Simulation summary

The reaction CHO2* → CHO* + O* at a full inhibitor layer of HCOOH (bound by HCOOH → CHO2* + ½ H2; 7.2 per nm²) on bare Mo(110) (1.54 nm² cell) was studied in r2SCAN+rVV10, where its Bader partial charge on the reacting Mo atom in the transition-state structure equals 0.71 e, its Bader partial charge on the reacting C atom in the transition-state structure equals 0.63 e and its Bader partial charge on the reacting O atom in the transition-state structure equals -0.84 e.